Computed values

According to DFT (r2SCAN), the thallium manganese chromium sulfide Tl<sub>2</sub>Mn<sub>2</sub>CrS<sub>6</sub> [C2/m] has a per-atom electron population of the occupied Tl(6s) states of 1.8, a Tl 6s-band center vs. E<sub>F</sub> (occupied states) of -5.31 eV, a per-atom electron population of the occupied Tl(6p) states of 1.0, a per-atom electron population of the occupied Mn(3d) states of 5.2, a Mn 3d-band center vs. E<sub>F</sub> (occupied states) of -3.86 eV and a per-atom electron population of the occupied Cr(3d) states of 4.7.
At the DFT (r2SCAN) level, the lanthanum palladium germanide La<sub>2</sub>Pd<sub>6</sub>Ge [C2/m] shows a per-atom electron population of the occupied La(5d) states of 2.0, a La 5d-band center vs. E<sub>F</sub> (occupied states) of -2.97 eV, a per-atom electron population of the occupied La(4f) states of 0.2, a La 4f-band center vs. E<sub>F</sub> (occupied states) of -2.56 eV, a per-atom electron population of the occupied Pd(4d) states of 9.3 and a Pd 4d-band center vs. E<sub>F</sub> (occupied states) of -3.19 eV.